Relaxed structures from a DFT study of the reaction Sr-O + NH3 → Sr-NH2 + H-O of one molecule with one Sr-O bond in amorphous SrTiO3

They can include metastable forms, forms that only their symmetry keeps from distorting, and reference structures, such as a clean host or a free molecule. Many lattices were held, and may come from another functional. Learned potentials proposed many of the starting structures, and made any amorphous part.

A cell of the film with the gas or its products, at a minimum along the reaction's path (3 H, 1 N, 63 O, 21 Sr and 21 Ti atoms), relaxed in r2SCAN+rVV10:
109
Lattice="11.5329 0.0916 -0.0986 0.0963 11.2279 0.1256 -0.1031 0.1355 11.4863" pbc="T T T"
Ti 9.31 8.471 0.104
O 10.226 3.49 0.199
Sr 5.587 0.092 0.418
Ti 4.268 3.262 0.371
Sr 7.648 3.329 0.393
Ti 3.614 8.908 0.35
O 7.997 9.846 0.359
O 3.755 6.995 0.725
O 5.46 4.651 0.757
O 9.779 6.843 0.938
O 0.196 11.082 0.985
O 8.611 1.107 1.138
Ti 10.248 5.04 1.229
O 1.612 9.087 1.455
O 4.311 1.927 1.589
O 1.08 2.573 1.615
O 4.129 9.882 1.802
Sr 2.34 0.446 1.948
Sr 1.544 6.69 1.866
O 6.234 7.093 1.927
O 3.155 4.486 2.141
Ti 4.886 5.975 2.146
Ti 8.43 10.741 2.054
O 8.817 4.667 2.207
O 9.748 9.305 2.157
Ti 0.145 9.553 2.506
O 11.544 4.86 2.589
Sr 10.465 1.822 2.663
O 6.768 10.895 2.736
Ti 1.817 3.704 3.004
Sr 8.394 7.098 3.082
O 5.679 4.873 3.562
O 0.328 8.084 3.558
O 8.957 0.135 3.707
O 7.201 2.292 3.665
O 4.002 6.808 3.654
O 0.521 10.878 3.677
Sr 5.186 9.252 3.791
Sr 4.804 2.667 3.87
O 2.381 2.314 4.034
Ti 7.26 0.701 4.341
O 1.627 4.918 4.503
O 10.447 3.256 4.581
Ti 11.199 4.819 4.626
O 7.617 8.989 4.722
O 5.379 0.443 4.832
O 9.843 6.035 4.829
Sr 8.109 4.132 5.024
Ti 5.273 6.039 4.965
O 7.044 6.481 5.139
Sr 10.122 9.534 5.118
Sr 1.958 7.372 5.292
O 3.263 9.46 5.375
Sr 1.949 0.294 5.46
O 4.938 7.61 6.04
O 7.475 1.224 6.206
Ti 7.086 8.13 6.213
O 4.885 4.978 6.38
O 11.501 4.998 6.528
O 11.383 7.833 6.455
Sr 2.446 3.904 6.568
O 11.47 10.887 6.699
Ti 5.4 0.737 6.757
O 4.589 2.327 6.814
Ti 10.325 6.431 6.771
O 6.049 9.707 6.867
O 8.748 8.031 7.007
Ti 4.126 9.292 6.999
O 8.562 5.177 7.285
O 1.427 1.783 7.354
H 1.249 9.632 7.45
O 2.688 6.204 7.476
O 3.919 11.077 7.528
O 9.928 1.926 7.602
H 1.777 8.072 7.735
Ti 4.491 6.458 7.779
N 2.028 9.064 7.805
Ti -0.057 0.897 7.865
Ti 8.171 1.16 8.05
O 6.576 7.057 8.098
O 6.278 0.784 8.427
O 4.273 8.157 8.5
Sr 10.541 9.023 8.549
Sr 6.051 3.587 8.591
O 10.249 6.51 8.643
Ti 8.206 6.411 8.669
H 2.165 9.212 8.815
O 8.904 10.867 8.818
Sr 10.009 3.979 8.949
Sr 6.743 9.612 9.21
Sr 2.878 1.374 9.313
O 4.586 5.448 9.286
O 8.139 2.369 9.447
O 0.447 11.04 9.513
O 7.72 5.216 9.939
O 0.285 2.483 9.961
Sr 2.289 6.23 10.002
O 8.363 7.954 10.08
O 5.138 2.49 10.635
O 1.931 8.594 10.584
Sr 9.879 0.891 10.671
Sr 5.926 6.847 10.848
O 2.582 3.575 10.862
O 5.014 9.286 10.913
O 10.686 9.309 10.938
Ti 1.019 10.163 11.145
O 2.682 11.022 11.23
Ti 0.732 3.469 11.398
O 0.502 5.29 11.476

A cell of the film after the reaction (3 H, 1 N, 63 O, 21 Sr and 21 Ti atoms), relaxed in r2SCAN+rVV10:
109
Lattice="11.5329 0.0916 -0.0986 0.0963 11.2279 0.1256 -0.1031 0.1355 11.4863" pbc="T T T"
Ti 9.322 8.49 0.088
O 10.232 3.51 0.201
O 8.015 9.884 0.303
Sr 5.573 0.101 0.413
Ti 4.276 3.263 0.387
Sr 7.655 3.325 0.384
Ti 3.623 8.909 0.366
O 5.464 4.646 0.82
O 3.76 6.999 0.772
O 9.768 6.858 0.935
O 0.195 11.074 0.963
O 8.612 1.131 1.101
Ti 10.242 5.06 1.231
O 1.603 9.085 1.459
O 4.293 1.924 1.593
O 1.079 2.583 1.627
O 4.121 9.89 1.813
Sr 2.328 0.445 1.948
Sr 1.546 6.704 1.937
O 6.216 7.083 2.005
Ti 8.432 10.762 2.009
O 9.735 9.313 2.104
O 3.145 4.502 2.165
O 8.803 4.683 2.197
Ti 4.863 5.958 2.211
Ti 0.128 9.577 2.483
Sr 10.449 1.856 2.636
O 11.523 4.86 2.609
O 6.776 10.891 2.697
Ti 1.803 3.72 3.024
Sr 8.4 7.125 3.098
O 8.968 0.153 3.65
O 7.194 2.299 3.636
O 0.282 8.112 3.554
O 5.619 4.872 3.651
O 3.955 6.819 3.691
O 0.502 10.9 3.657
Sr 5.196 9.257 3.784
Sr 4.791 2.645 3.887
O 2.368 2.334 4.046
Ti 7.273 0.705 4.311
O 1.602 4.935 4.528
O 10.426 3.242 4.589
Ti 11.171 4.805 4.64
O 7.635 9.027 4.718
O 5.412 0.425 4.801
O 9.786 5.995 4.822
Sr 8.057 4.149 5
Ti 5.206 6.078 5.029
Sr 10.101 9.596 5.105
O 6.978 6.53 5.159
Sr 1.896 7.478 5.305
O 3.264 9.539 5.312
Sr 1.922 0.332 5.45
O 4.87 7.661 6.078
O 7.519 1.197 6.17
Ti 7.071 8.202 6.216
O 11.273 7.82 6.373
O 11.454 5 6.543
O 4.801 5.061 6.479
Sr 2.429 3.95 6.598
Ti 5.419 0.731 6.724
O 4.655 2.355 6.718
Ti 10.253 6.422 6.744
O 11.46 10.91 6.673
O 6.055 9.723 6.881
Ti 4.015 9.321 6.978
O 8.699 8.065 7.052
O 8.522 5.195 7.288
H 1.322 9.486 7.285
O 1.426 1.815 7.352
O 3.92 11.128 7.491
O 9.946 1.939 7.59
O 2.609 6.251 7.604
N 2.096 8.909 7.627
H 2.225 7.184 7.684
Ti -0.048 0.899 7.85
Ti 4.68 6.562 7.9
Ti 8.194 1.16 8.021
O 6.554 7.054 8.113
O 6.293 0.814 8.397
Sr 10.641 9.024 8.491
Sr 6.053 3.57 8.589
O 10.212 6.523 8.638
O 4.281 8.188 8.56
Ti 8.226 6.421 8.703
H 2.128 8.981 8.652
O 8.934 10.868 8.785
Sr 10.026 3.979 8.926
Sr 6.747 9.634 9.21
Sr 2.844 1.338 9.311
O 4.633 5.483 9.349
O 8.158 2.376 9.42
O 0.481 11.05 9.497
O 0.294 2.498 9.974
O 7.732 5.219 9.951
Sr 2.372 6.215 10.146
O 8.317 7.939 10.107
Sr 9.886 0.88 10.645
O 1.944 8.584 10.592
O 5.16 2.505 10.651
O 2.59 3.593 10.88
O 10.694 9.304 10.892
Sr 5.997 6.861 10.971
O 5.042 9.268 10.953
Ti 1.034 10.143 11.124
O 2.696 11.009 11.237
Ti 0.73 3.482 11.415
O 0.512 5.305 11.521

A cell of the film after the reaction (3 H, 1 N, 63 O, 21 Sr and 21 Ti atoms), relaxed in r2SCAN+rVV10:
109
Lattice="11.5329 0.0916 -0.0986 0.0963 11.2279 0.1256 -0.1031 0.1355 11.4863" pbc="T T T"
Ti 9.428 8.402 0.063
O 10.174 3.494 0.228
O 8.192 9.846 0.281
Ti 4.279 3.236 0.418
Sr 7.585 3.343 0.358
Sr 5.63 0.138 0.501
Ti 3.669 8.93 0.562
O 5.439 4.657 0.865
O 0.181 11.024 0.89
O 9.74 6.775 0.95
O 8.554 1.114 1.128
O 3.856 7.12 1.053
Ti 10.161 4.981 1.31
O 1.634 9.014 1.337
O 4.348 1.923 1.648
O 0.99 2.589 1.63
Sr 1.538 6.582 1.579
Sr 2.301 0.527 1.923
O 4.104 10.01 1.938
Ti 8.496 10.708 2.014
O 3.104 4.486 2.134
O 6.284 7.034 2.075
O 9.826 9.251 2.14
O 8.76 4.605 2.304
Ti 4.923 5.935 2.301
Ti 0.208 9.433 2.497
O 11.527 4.871 2.585
Sr 10.385 1.872 2.679
O 6.845 10.719 2.705
Ti 1.79 3.678 3.011
Sr 8.418 7.171 3.131
O 0.409 7.966 3.48
O 0.559 10.787 3.636
O 7.218 2.158 3.75
O 5.69 4.795 3.733
O 4.042 6.733 3.836
O 9.11 11.325 3.763
Sr 5.162 9.171 3.853
O 2.382 2.258 4.005
Sr 4.834 2.558 3.953
Ti 7.284 0.532 4.366
O 1.597 4.825 4.546
O 10.452 3.24 4.621
Ti 11.199 4.803 4.672
O 5.409 0.293 4.818
O 9.799 5.998 4.809
Sr 8.055 4.151 4.946
O 7.596 9.144 4.88
Ti 5.291 6.013 5.121
Sr 10.118 9.6 5.097
O 7.026 6.592 5.163
Sr 1.904 7.317 5.374
O 3.239 9.402 5.398
Sr 1.932 0.241 5.477
O 7.521 0.967 6.222
O 4.902 7.578 6.209
Ti 7.011 8.196 6.311
O 11.226 7.841 6.38
Sr 2.55 3.78 6.512
O 5.031 4.926 6.555
O 11.456 5.054 6.566
O 4.621 2.212 6.685
Ti 10.184 6.436 6.737
O 11.37 10.974 6.684
Ti 5.401 0.581 6.756
O 5.969 9.681 7.009
O 8.661 8.028 7.118
Ti 3.936 9.201 7.083
H 1.212 9.483 7.143
O 8.526 5.241 7.293
O 1.432 1.774 7.366
O 2.71 6.007 7.378
O 3.869 11.03 7.544
O 9.888 1.947 7.623
N 1.905 8.961 7.684
Ti 11.453 1.037 7.782
Ti 4.425 6.375 7.929
Ti 8.145 1.137 8.063
O 6.505 7.089 8.261
O 6.242 0.788 8.441
Sr 10.489 9.129 8.443
Sr 6.02 3.543 8.568
O 10.299 6.533 8.643
H 1.919 9.461 8.574
Ti 8.153 6.456 8.722
O 4.096 8.078 8.667
O 8.881 10.885 8.904
Sr 9.939 4.006 8.966
Sr 1.247 6.572 9.168
Sr 2.916 1.296 9.299
Sr 6.737 9.608 9.323
O 8.101 2.384 9.439
O 4.561 5.325 9.363
O 0.41 11.019 9.516
H 2.922 8.466 9.797
O 0.198 2.465 9.922
O 7.71 5.23 9.974
O 8.417 7.946 10.082
O 2.212 8.467 10.511
Sr 9.841 0.98 10.67
O 5.245 2.506 10.73
O 2.583 3.205 10.948
Sr 5.771 6.8 10.905
O 10.914 9.004 10.856
O 5.054 9.302 11.073
Ti 1.001 10.18 11.135
O 0.571 5.227 11.216
O 2.674 10.972 11.223
Ti 0.758 3.431 11.334

A cell of the film after the reaction (3 H, 1 N, 63 O, 21 Sr and 21 Ti atoms), relaxed in r2SCAN+rVV10:
109
Lattice="11.2745 0.0599 0.3633 0.0563 11.0389 -0.1256 0.3775 -0.1313 12.0262" pbc="T T T"
Ti 0.344 0.604 0.015
Sr 3.268 2.178 0.343
O 2.183 10.95 0.399
O 0.623 2.486 0.604
O 2.462 8.264 0.568
Sr 8.652 10.282 0.572
O 7.132 1.149 0.843
O 5.601 6.269 0.765
O 5.487 3.504 0.855
O 5.054 9.474 0.904
Ti 3.231 9.658 1.321
O 0.585 5.269 1.421
Sr 3.112 5.975 1.351
Ti 6.331 8.129 1.543
Sr 9.045 2.464 1.592
O 8.01 4.833 1.64
Ti 9.735 5.589 1.67
Sr 0.264 8.766 1.783
O 10.575 0.245 1.974
Ti 6.183 5.043 1.968
Ti 0.874 3.538 2.257
O 2.657 3.574 2.332
O 7.341 9.308 2.488
O 4.148 1.393 2.692
O 9.932 7.035 2.723
O 2.336 9.742 2.914
O 6.744 6.719 3.011
O 4.304 7.958 3.021
O 10.094 4.291 3.087
O 4.652 5.094 3.094
Sr 6.368 0.475 3.174
O 0.395 1.978 3.274
Ti 4.53 3.077 3.273
O 6.352 3.132 3.25
O 1.131 7.29 3.758
Ti 10.353 0.41 3.908
O 8.73 1.17 3.95
Ti 11.079 5.96 4.106
O 10.359 9.679 4.091
O 0.833 4.425 4.233
Ti 2.754 8.183 4.172
Ti 5.29 6.818 4.319
Sr 8.373 8.245 4.475
Sr 2.637 0.655 4.67
Sr 8.082 4.014 4.749
O 4.208 2.84 5.074
O 3.568 6.811 5.153
O 5.321 0.3 5.415
O 6.005 5.314 5.442
O 9.902 6.298 5.365
Ti 11.379 2.696 5.457
H 5.596 4.43 5.455
O 6.069 7.949 5.452
O 2.551 9.368 5.498
O 11.045 0.796 5.665
Sr 2.796 4.672 5.974
O 1.527 2.643 6.126
O 9.881 3.27 6.226
Ti 5.175 1.73 6.439
O 6.878 2.646 6.383
Sr 11.432 8.797 6.484
O 9.035 9.422 6.805
Sr 8.801 0.979 6.888
O 0.931 6.404 7.048
Sr 4.623 9.521 6.97
O 3.653 1.061 7.417
Sr 5.911 6.49 7.611
Sr 10.065 5.2 7.721
O 4.978 3.876 7.838
O 6.043 1.161 8.162
Ti 6.766 3.328 8.247
O 7.633 4.872 8.185
O 3.444 7.628 8.204
Sr 1.537 2.054 8.406
Ti 2.077 6.486 8.438
O 6.674 8.763 8.41
Ti 8.454 8.828 8.402
O 0.327 9.258 8.563
O 2.622 4.721 8.683
O 10.513 0.976 8.826
O 9.032 7.172 8.825
O 8.292 2.304 8.87
Ti 4.569 0.983 9.23
O 4.29 10.288 9.371
O 10.83 3.611 9.646
H 4.486 6.881 9.685
Ti 4.253 4.181 9.768
Ti 10.875 10.649 9.847
O 3.466 2.341 9.866
O 9 9.852 9.938
N 5.142 6.152 9.997
O 1.321 6.825 10.04
Ti 9.641 2.344 10.063
O 6.06 3.516 10.127
O 1.249 0.372 10.238
Sr 2.378 9.108 10.229
Sr 6.31 9.727 10.65
Sr 10.404 7.689 10.693
Sr 7.639 5.506 10.835
O 5.589 1.042 10.963
Sr 1.083 4.54 10.95
H 5.141 6.226 11.019
O 8.45 3.097 11.374
O 3.472 4.418 11.394
O 10.219 1.076 11.494
Ti 6.765 2.279 11.727
O 11.331 9.671 11.766
O 10.192 5.674 11.923
O 7.765 8.028 12.094

A cell of the film with the gas or its products, at a minimum along the reaction's path (3 H, 1 N, 63 O, 21 Sr and 21 Ti atoms), relaxed in r2SCAN+rVV10:
109
Lattice="11.5329 0.0916 -0.0986 0.0963 11.2279 0.1256 -0.1031 0.1355 11.4863" pbc="T T T"
Ti 9.378 8.404 0.157
Sr 5.572 0.061 0.26
O 10.269 3.363 0.283
Ti 3.598 8.848 0.29
Ti 4.29 3.249 0.363
Sr 7.619 3.282 0.474
O 7.886 9.607 0.452
O 5.46 4.644 0.807
O 3.732 6.978 0.778
O 9.77 6.766 0.968
O 0.269 11.054 0.952
O 8.544 0.959 1.087
Ti 10.284 4.961 1.249
O 1.662 9.042 1.391
O 4.354 1.861 1.54
O 1.102 2.521 1.701
O 4.182 9.844 1.711
Sr 2.387 0.398 1.911
Sr 1.558 6.646 1.923
Ti 8.397 10.618 2.015
O 6.143 7.097 2.05
O 9.827 9.28 2.071
O 3.153 4.425 2.173
O 8.849 4.556 2.205
Ti 4.805 5.922 2.195
Ti 0.208 9.563 2.419
Sr 10.388 1.799 2.683
O 0.017 4.736 2.721
O 6.692 10.905 2.786
Ti 1.838 3.648 3.082
Sr 8.295 6.789 3.121
O 0.416 8.102 3.541
O 5.645 4.814 3.564
Sr 5.205 9.003 3.626
O 0.55 10.872 3.618
Sr 4.903 2.602 3.736
O 3.937 6.709 3.702
O 9.067 11.2 3.721
O 7.38 2.245 3.761
O 2.491 2.301 4.123
Ti 7.239 0.586 4.22
O 1.617 4.908 4.53
O 10.526 3.208 4.625
Ti 11.208 4.813 4.663
O 7.65 8.703 4.674
O 9.892 6.061 4.905
Sr 10.24 9.224 4.94
Ti 5.268 5.904 5.024
O 5.554 0.679 5.173
O 7.068 6.201 5.281
O 3.319 9.489 5.317
Sr 2.005 7.386 5.388
Sr 1.839 0.231 5.466
Sr 8.229 3.883 5.458
H 8.148 10.113 5.677
O 5.012 7.546 5.971
N 8.272 11.053 6.104
Ti 7.129 7.896 6.237
H 9.261 11.282 6.276
O 4.801 4.947 6.465
O 11.464 7.834 6.548
Sr 2.371 3.846 6.597
O 11.206 10.91 6.614
O -0.019 4.862 6.679
Ti 4.368 9.437 6.831
Ti 10.404 6.415 6.888
O 6.24 9.52 6.877
O 6.99 2.309 6.952
H 7.775 10.9 6.978
Ti 5.328 1.149 7.06
O 8.784 7.931 7.065
O 1.235 1.738 7.286
O 8.673 5.211 7.447
O 3.927 11.118 7.448
O 4.249 2.473 7.521
O 2.62 6.112 7.456
Ti 11.294 0.969 7.71
O 9.779 2.027 7.66
Ti 4.346 6.553 7.762
O 6.552 7.016 8.178
O 3.874 8.335 8.165
Ti 8.02 1.391 8.327
Sr 10.54 9.097 8.527
O 6.203 0.603 8.614
Sr 6.013 3.899 8.668
O 10.382 6.525 8.748
Ti 8.246 6.462 8.773
O 8.881 11.01 8.945
Sr 10.041 4.026 9.115
Sr 2.709 1.384 9.249
Sr 6.836 9.547 9.239
O 4.454 5.741 9.369
O 0.422 11.044 9.444
O 8.103 2.457 9.732
Sr 2.043 6.283 9.872
O 0.32 2.477 10.007
O 7.771 5.278 10.063
O 8.454 7.951 10.074
O 1.917 8.575 10.507
Sr 9.971 0.928 10.714
O 5.231 2.572 10.661
O 4.982 9.168 10.8
O 2.592 3.539 10.888
O 10.716 9.284 10.946
Sr 5.949 6.857 10.976
Ti 1.06 10.13 11.049
O 2.706 10.994 11.178
Ti 0.779 3.418 11.466
O 0.458 5.225 11.507

A cell of the film with the gas or its products, at a minimum along the reaction's path (3 H, 1 N, 63 O, 21 Sr and 21 Ti atoms), relaxed in r2SCAN+rVV10:
109
Lattice="11.5329 0.0916 -0.0986 0.0963 11.2279 0.1256 -0.1031 0.1355 11.4863" pbc="T T T"
O 0.574 5.09 0.052
O 10.297 3.36 0.24
Ti 9.363 8.425 0.214
Sr 5.601 0.057 0.328
Ti 3.584 8.884 0.278
Ti 4.304 3.237 0.382
Sr 7.644 3.273 0.377
O 7.876 9.642 0.474
O 5.468 4.652 0.789
O 3.712 6.988 0.758
O 9.721 6.748 0.989
O 0.232 11.076 0.974
O 8.469 0.987 1.12
Ti 10.308 4.96 1.226
O 1.637 9.066 1.445
O 4.367 1.86 1.573
O 1.105 2.539 1.721
O 4.172 9.855 1.72
Sr 2.379 0.414 1.935
Sr 1.564 6.679 1.988
O 6.118 7.115 2.016
O 9.816 9.294 2.07
Ti 8.379 10.635 2.062
O 3.173 4.432 2.182
O 8.889 4.461 2.171
Ti 4.799 5.923 2.169
Ti 0.191 9.585 2.479
Sr 10.356 1.826 2.681
O 0.019 4.772 2.726
O 6.727 10.812 2.939
Ti 1.857 3.659 3.095
Sr 8.226 6.615 3.107
O 5.698 4.86 3.542
O 0.387 8.137 3.608
Sr 5.131 8.971 3.625
O 0.562 10.916 3.642
Sr 4.963 2.623 3.744
O 3.92 6.701 3.692
O 9.092 11.174 3.75
O 7.451 2.257 3.86
O 2.53 2.335 4.139
H 7.634 9.508 4.31
Ti 7.305 0.62 4.388
O 1.622 4.934 4.541
O 7.641 8.569 4.537
O 10.59 3.211 4.625
Ti 11.221 4.83 4.653
O 9.87 6.041 4.927
Ti 5.235 5.906 5.018
Sr 10.187 9.297 5.047
O 5.536 0.707 5.184
O 7.045 6.21 5.337
O 3.31 9.491 5.335
Sr 1.979 7.408 5.429
Sr 1.866 0.258 5.482
Sr 8.293 3.858 5.538
O 4.96 7.52 5.985
N 8.195 0.182 6.17
H 9.218 0.171 6.17
O 4.721 4.951 6.437
Ti 7.09 7.79 6.424
Sr 2.353 3.849 6.624
O 11.501 4.964 6.597
O 11.449 7.826 6.574
H 7.939 10.498 6.602
O 11.297 10.884 6.662
Ti 4.381 9.463 6.827
O 6.289 9.475 6.791
Ti 10.39 6.41 6.883
O 6.883 2.45 6.95
O 8.797 7.99 7.04
Ti 5.344 1.233 7.051
O 1.266 1.737 7.312
O 8.674 5.259 7.467
O 2.566 6.127 7.527
O 3.953 11.118 7.455
O 9.838 2.049 7.586
O 4.208 2.495 7.58
Ti 11.326 0.971 7.734
Ti 4.288 6.549 7.749
Ti 8.058 1.309 8.158
O 6.601 7.059 8.154
O 3.906 8.353 8.166
O 6.233 0.613 8.553
Sr 10.584 9.105 8.561
Sr 6.032 3.884 8.705
O 10.345 6.547 8.781
Ti 8.331 6.473 8.859
O 8.924 11.002 8.968
Sr 10.062 3.977 9.072
Sr 6.854 9.606 9.222
Sr 2.737 1.365 9.269
O 4.496 5.766 9.358
O 0.413 11.05 9.495
O 8.14 2.438 9.601
O 0.35 2.471 10.001
Sr 2.115 6.278 9.988
O 7.791 5.288 10.091
O 8.414 7.973 10.113
O 1.899 8.594 10.545
Sr 9.905 0.929 10.717
O 5.251 2.545 10.693
O 4.976 9.207 10.799
O 2.609 3.546 10.913
Sr 5.953 6.904 10.974
O 10.704 9.267 10.98
Ti 1.025 10.156 11.097
O 2.688 10.997 11.217
Ti 0.779 3.409 11.47

A cell of the film after the reaction (3 H, 1 N, 63 O, 21 Sr and 21 Ti atoms), relaxed in r2SCAN+rVV10:
109
Lattice="11.5329 0.0916 -0.0986 0.0963 11.2279 0.1256 -0.1031 0.1355 11.4863" pbc="T T T"
Ti 9.375 8.43 0.196
Sr 5.585 0.061 0.324
O 10.285 3.356 0.26
Ti 3.591 8.871 0.29
Ti 4.294 3.24 0.37
Sr 7.642 3.277 0.389
O 7.894 9.665 0.434
O 5.463 4.648 0.796
O 3.727 6.984 0.773
O 9.776 6.768 0.969
O 0.229 11.066 0.974
O 8.492 0.995 1.098
Ti 10.299 4.963 1.227
O 1.637 9.058 1.444
O 4.342 1.86 1.555
O 1.109 2.528 1.711
O 4.173 9.845 1.73
Sr 2.372 0.398 1.941
Sr 1.559 6.665 1.968
O 6.147 7.1 2.041
Ti 8.377 10.647 2.041
O 9.794 9.269 2.075
O 3.161 4.438 2.175
O 8.856 4.541 2.168
Ti 4.812 5.922 2.179
Ti 0.181 9.565 2.466
O 11.545 4.841 2.624
Sr 10.372 1.828 2.659
O 6.714 10.878 2.866
Ti 1.852 3.656 3.087
Sr 8.314 6.759 3.104
O 5.655 4.832 3.561
O 0.369 8.112 3.59
Sr 5.175 8.997 3.635
O 0.552 10.881 3.65
Sr 4.946 2.6 3.73
O 3.929 6.714 3.698
O 9.101 11.209 3.71
O 7.435 2.273 3.819
O 2.519 2.325 4.133
Ti 7.308 0.626 4.326
O 1.617 4.927 4.534
O 10.564 3.208 4.619
O 7.624 8.661 4.619
Ti 11.215 4.817 4.655
O 9.866 6.036 4.921
H 7.666 9.585 4.905
Ti 5.226 5.91 5.014
Sr 10.221 9.351 5.033
O 5.549 0.68 5.161
O 7.041 6.239 5.289
O 3.32 9.486 5.337
Sr 1.977 7.407 5.413
Sr 1.878 0.253 5.484
Sr 8.249 3.902 5.474
O 4.962 7.52 6.003
N 8.274 11.352 6.236
H 9.294 11.349 6.308
O 4.733 4.958 6.448
Ti 7.078 7.76 6.453
Sr 2.361 3.846 6.613
O 11.499 4.962 6.59
O 11.439 7.83 6.556
H 7.881 10.523 6.684
O 11.314 10.886 6.661
Ti 4.38 9.45 6.84
O 6.289 9.456 6.84
O 6.9 2.443 6.925
Ti 10.384 6.411 6.873
Ti 5.356 1.221 7.03
O 8.789 7.964 7.065
O 1.275 1.739 7.313
O 3.959 11.116 7.45
O 8.662 5.251 7.456
O 2.558 6.122 7.513
O 9.845 2.043 7.574
O 4.222 2.488 7.553
Ti 11.337 0.972 7.735
Ti 4.28 6.543 7.754
Ti 8.068 1.324 8.135
O 6.588 7.027 8.178
O 3.882 8.346 8.174
O 6.243 0.613 8.533
Sr 10.588 9.102 8.548
Sr 6.037 3.882 8.687
O 10.353 6.532 8.772
Ti 8.336 6.461 8.858
O 8.936 11.002 8.928
Sr 10.061 3.972 9.058
Sr 2.754 1.36 9.262
Sr 6.87 9.615 9.252
O 4.475 5.753 9.363
O 0.43 11.043 9.489
O 8.138 2.429 9.586
O 0.332 2.46 9.999
Sr 2.091 6.275 9.967
O 7.801 5.274 10.094
O 8.422 7.961 10.11
O 1.904 8.585 10.551
Sr 9.904 0.914 10.701
O 5.247 2.549 10.683
O 4.981 9.195 10.808
O 2.6 3.538 10.898
Sr 5.949 6.887 10.97
O 10.71 9.278 10.964
Ti 1.036 10.152 11.092
O 2.696 10.994 11.219
Ti 0.773 3.4 11.464
O 0.468 5.215 11.527

A cell of the film with the gas or its products, at a minimum along the reaction's path (3 H, 1 N, 63 O, 21 Sr and 21 Ti atoms), relaxed in r2SCAN+rVV10:
109
Lattice="11.5329 0.0916 -0.0986 0.0963 11.2279 0.1256 -0.1031 0.1355 11.4863" pbc="T T T"
Ti 0.785 3.211 0.048
O 0.6 5.026 0.116
Ti 9.481 8.424 0.059
O 8.229 9.957 0.15
O 10.236 3.404 0.337
Sr 5.59 0.051 0.444
Ti 4.257 3.152 0.477
Sr 7.676 3.288 0.475
Ti 3.617 8.849 0.478
O 3.765 6.949 0.848
O 5.444 4.56 0.879
O 9.951 6.811 0.945
O 0.173 11.027 1.088
O 8.619 1.127 1.173
Ti 10.262 5.015 1.296
O 1.591 9.038 1.6
O 4.334 1.837 1.696
O 1.088 2.497 1.782
O 4.173 9.823 1.867
Ti 8.532 10.684 1.94
O 9.775 9.181 1.989
Sr 1.565 6.651 2.12
O 6.229 6.986 2.085
Sr 2.392 0.328 2.2
O 3.12 4.446 2.213
O 8.77 4.73 2.224
Ti 4.869 5.855 2.26
O 6.881 10.709 2.633
O 11.501 4.814 2.685
Ti 0.094 9.499 2.678
Sr 10.416 1.838 2.754
Ti 1.809 3.681 3.144
Sr 8.494 7.169 3.149
O 7.345 2.169 3.73
O 3.911 6.79 3.698
O 0.26 8.015 3.661
Sr 5.356 9.061 3.665
O 9.191 11.153 3.713
O 5.527 4.806 3.753
O 0.504 10.864 3.783
Sr 4.887 2.513 4.013
O 2.418 2.367 4.233
Ti 7.391 0.51 4.269
O 1.55 4.987 4.572
O 10.394 3.284 4.688
Ti 11.084 4.871 4.682
O 5.6 0.244 4.789
O 9.667 6.01 4.908
O 7.582 8.968 4.882
O 3.389 9.813 4.894
Sr 7.947 4.14 5.114
Ti 5.022 6.047 5.076
O 6.777 6.513 5.24
Sr 1.835 7.537 5.511
Sr 1.74 0.348 5.593
Sr 9.773 9.868 5.756
O 7.858 0.627 6.135
O 4.572 7.635 6.179
Ti 6.95 8.107 6.349
O 11.172 7.938 6.423
O 5.688 2.469 6.462
O 4.532 4.994 6.507
O 11.418 5.126 6.58
Ti 3.955 9.601 6.555
Ti 5.733 0.697 6.692
Sr 2.154 4.042 6.698
Ti 10.172 6.517 6.848
O 5.974 9.613 7.04
O 11.5 11.028 6.956
O 3.944 0.2 7.096
O 8.544 8.038 7.231
O 2.337 9.263 7.236
O 8.482 5.216 7.365
O 1.463 1.878 7.529
O 10.006 2.118 7.557
O 2.52 6.246 7.857
Ti 4.33 6.316 7.919
Ti 8.392 1.18 8.001
Ti -0.027 1.031 8.099
O 6.4 6.986 8.214
H 4.936 8.638 8.261
O 6.492 0.74 8.406
H 3.28 8.662 8.602
Sr 0.267 8.838 8.616
Sr 6.163 3.52 8.701
O 10.198 6.572 8.693
Ti 8.12 6.436 8.755
N 4.185 8.228 8.838
O 9.236 10.957 8.753
Sr 10.001 4.055 9.055
Sr 7.156 9.679 9.269
Sr 2.861 1.248 9.446
O 4.548 5.355 9.418
O 8.251 2.335 9.482
O 0.671 11.118 9.684
H 4.457 8.582 9.791
O 0.206 2.445 10.028
O 7.703 5.157 10.001
Sr 2.34 6.085 10.333
O 8.245 7.793 10.279
Sr 9.872 0.815 10.739
O 5.122 2.405 10.705
O 1.999 8.575 10.65
O 10.808 9.239 10.785
O 2.551 3.423 10.997
Sr 6.003 6.758 11.016
O 5.083 9.211 11.023
Ti 1.053 10.169 11.319
O 2.749 10.974 11.425
